Compound	Case	Theory	Length of the breaking Cr–Cl bond [angstrom]	Breaking-bond Cr-Cl MBO	r_Si–Si (bond being broken) [angstrom]	MBO of the breaking Si–Si bond	Length of the forming Cr–Si bond [angstrom]	Mayer bond order of the forming Cr-Si bond
the transition state of the gas-phase silylation CrO2Cl2 + Si2Cl6 → CrO2(SiCl3)Cl + SiCl4	singlet path	ωB97X-D3(BJ)	2.29	0.72	2.73	0.40	2.85	0.39